First-principles data

## I adsorbed on clean Ir(100), coverage 10.2 nm⁻², 1.18 nm² supercell
r2SCAN+rVV10 results
remark: a rebuilt layer, which a real surface needn't reach
Bader charge before modification (mean), lifted surface Ir bonded to 6 added I: -0.06 e
mean Bader charge of lifted surface Ir bonded to 6 I from the added atoms, after modification: 0.15 e

## (010)-oriented NiSi (Pnma axes, b shortest) with 10.6 sulfur atoms per square nanometer adsorbed on its previously bare surface, 1.13 nm² supercell
r2SCAN+rVV10 results
remark: a rebuilt layer, which a real surface needn't reach; the starting surface has a lower form
Bader charge before modification (mean), lifted surface Si bonded to 4 added S: 0.30 e
mean Bader charge of lifted surface Si bonded to 4 S from the added atoms, after modification: 2.52 e

## initially bare NbN(100), after replacing 10.3 N per nm² by 3 F each, 0.78 nm² supercell
r2SCAN+rVV10 results
remark: a rebuilt layer, which a real surface needn't reach; the slab may be too thin
Bader charge before modification (mean), lifted surface Nb bonded to 3 added F: 1.60 e
mean Bader charge of lifted surface Nb bonded to 3 F from the added atoms, after modification: 1.66 e
initial mean length of the Nb–N back bonds that survive modification, for surface Nb that ends up lifted and bonded to 3 added F: 2.296 angstrom
final mean length of the Nb–N back bonds that survive modification, for surface Nb lifted and bonded to 3 added F: 2.078 angstrom

## initially bare tetragonal SrTiO3(001), TiO2-ended, after adsorbing 9.9 HCl per nm², 1.21 nm² cell
r2SCAN+rVV10 results
remark: a rebuilt layer, which a real surface needn't reach
pre-modification mean Bader charge of surface Ti that becomes bonded to 1 added Cl: 2.29 e
Q_Bader (mean, after modification) of surface Ti bonded to 1 added Cl: 2.31 e
mean interatomic distance, prior to modification, along the Ti–O back bonds that stay intact, for surface Ti binding 1 added Cl: 1.929 angstrom
average length of the unbroken Ti–O back bonds after surface modification, for surface Ti atoms with 1 added Cl attached: 1.973 angstrom